DFT results

crystal	space group	system	functional	remark	result
bare α-Al2O3(0001)	-	surface Al atom (bonded to 3 O, and to F of the adsorbate; 0.3 Å above the adsorbate-free surface's top heavy atom) beside intact adsorbed SiF4, coverage 0.73 per nm²	r2SCAN on r2SCAN+rVV10 geometries	partly dissociated, with a bond stretched by over 18%; a bond of the surface opens	ground-state q_Bader(Al) 2.49 e; net Bader charge of the core-ionized aluminum atom, core-hole charge included 2.98 e
wurtzite AlN	P63mc	Pt on Al's site, charge -3	DFT-r2SCAN	-	q_Bader(Al) averaged over 2 atoms 3.1 Å from the defect center 2.40 e; q_Bader(N) averaged over 2 atoms 3.2 Å from the defect center -2.40 e; QTAIM charge of a single Al atom 3.3 Å away from the defect centre 2.40 e; QTAIM charge of a single Al atom 3.5 Å away from the defect centre 2.40 e